1. NH2 adsorbed on Ru(10-15): rev-vdW-DF2 Bader net charge Q_ads -0.34 e, adsorption-induced work function change at a coverage of one adsorbate per 1.35 nm² -0.28 eV, ω_max of the adsorbate (harmonic) 3452 cm^-1
2. dissociation of adsorbed AlHI into adsorbed AlI and H on the Al/Rh-terminated RhAl(110) surface: rev-vdW-DF2 TS Al···H distance (bond cleavage) 2.42 Å, magnitude of the imaginary vibrational wavenumber at the saddle point, slab kept rigid 274 cm^-1, transition-state net Bader charge of the adsorbate 0.81 e, zero-point vibrational energy correction to the forward reaction barrier -0.03 eV